At the transition-state theory on RPBE-D3(0) on r2SCAN+rVV10 geometries level, an isolated CH4 molecule on unsupported graphene with a V_6 pore (one hexagon removed) lined by 6 N atoms in place of C (remark: not checked against measurements; the molecule can also react with the sheet; rough, by a factor of ten or more; no tunnelling) shows a log10 of the rate of crossing the barrier through the sheet in s⁻¹ (per opening, from the gas at 1 bar, 25 °C) of -19.8 and a log10 of the rate of crossing the barrier through the sheet in s⁻¹ (per opening, from the gas at 1 bar, 400 °C) of -5.5. At the transition-state theory on rev-vdW-DF2 on r2SCAN+rVV10 geometries level, one CO molecule on a freestanding h-BN monolayer with one hydrogen-passivated nanopore (a six-atom hexagon removed, 6 rim atoms, one H per rim atom) (remark: not checked against measurements; rough, by a factor of ten or more; no tunnelling) shows a log10 of the rate of crossing the barrier through the sheet in s⁻¹ (per opening, from the gas at 1 bar, 25 °C) of -17.1 and a log10 of the rate of crossing the barrier through the sheet in s⁻¹ (per opening, from the gas at 1 bar, 400 °C) of -4.7.